First-principles data

zinc blende GeSi, Cu-for-Ge substitution by DFT-HSE06 → nearest-neighbor Cu-Si distance (charge state -1) 2.24 angstrom, copper displacement from the lattice site in the -1 charge state 0.05 angstrom, nearest-neighbor Cu-Si distance (charge state -2) 2.23 angstrom, copper displacement from the lattice site in the -2 charge state 0.02 angstrom
zinc blende SiC, Cu-for-C substitution by DFT-r2SCAN (remark: this charge state isn't settled) → nearest-neighbor Cu-Si distance (charge state +1) 2.10 angstrom, copper displacement from the lattice site in the +1 charge state 0.24 angstrom, nearest-neighbor Cu-Si distance (charge state 0) 2.11 angstrom, copper displacement from the lattice site in the 0 charge state 0.01 angstrom